Computed values

| Crystal | Space group | Case | Method | Remark | ΔEf [eV] |
|---|---|---|---|---|---|
| Ca3InO | Pm-3m | neutral v_{O}, 35-atom cell, from the pure elements | GAM | doubtful: it includes the strain energy of another functional's geometry | 5.29 |
| Hf3TiC2N2 | P4/mmm | neutral Ti_{Hf} (next to 2 C and 4 N), 32-atom cell, from the pure elements | PBEsol | - | 0.38 |